Compound	System	Functional	Remark	Shortest distance from the molecule's Cl to the surface's Ti [Å]	Height of the precursor's Mo above the undisturbed layer's top heavy atom [Å]	Net Bader charge of the adsorbed molecule [e]
clean C54-TiSi2(001) surface	MoCl5 adsorbed on a full inhibitor layer of ethanol (bound by EtOH → C2H5O* + H*; 5.1 per nm²), less one molecule per cell,, A = 1.57 nm² per cell	r2SCAN+rVV10	the slab has a lower form	2.51	0.3	-0.82